Calculated properties

We ran HSE on the Sb_Pt defect (next to 2 Cu and 10 Pt) in CuPt7 in Fm-3m (1-in-28 replacement) and found that its density of electronic states g(E) within roughly 0.4 eV on either side of the Fermi level is 0.746 states/eV per atom. When As substituting for O (site 1 of 2) in Cu4O3 in I41/amd (1 in 12) is calculated with r²SCAN, the density of electronic states g(E) within roughly 0.4 eV on either side of the Fermi level is 0.236 states/eV per atom, the spin polarization near the Fermi level is -31.13 %, the net spin magnetisation per cell is 3.008 Bohr magnetons and the largest atomic spin magnetic moment is 0.549 Bohr magnetons.